Simulation summary

Task: estimate the LAK on r2SCAN geometries result for an In atom (bonded to 5 O; 2.72 Å from the defect) at interstitial H (charge +1; as a hydroxyl; nearest metals Ga at 2.4 Å, In at 2.7 Å, Zn at 2.9 Å, In at 2.9 Å and Zn at 3.2 Å) in a-InGaZnO4 at a low density of 4.75 g/cm³ (remark: such values missed their lab check, which had only other elements; a learned potential made the glass).
Answer: quadrupole coupling C_Q of ¹¹⁵In -209 MHz